Crystal & Space group & Method & Result \\
\hline
NiZn2 & Pnma & r2SCAN meta-GGA & 400–700 nm absorption cross section per volume of a sphere in water in the small-particle limit 18 μm²/μm³; 700–1350 nm absorption cross section per volume of a sphere in water in the small-particle limit 4.0 μm²/μm³ \\
Fr4NpO5 & I4 & r²SCAN+U & theoretical band-gap energy 2.08 eV \\
La3ScSn2 & Immm & r2SCAN meta-GGA & nearest-neighbour Sc–Sn distance 3.20 Å; nearest-neighbour La–Sn distance 3.32 Å \\
PdRhGeO6 & P4_2nm & r²SCAN shifted to the HSE06 gap & refractive index extrapolated to infinite wavelength 3.27; high-frequency dielectric constant 10.7; refractive index n (λ = 589 nm) 2.26; birefringence in the long-wavelength limit 0.169; Δn at 589 nm 0.731; direct optical absorption onset E_onset at 1 μm⁻¹ 1.56 eV \\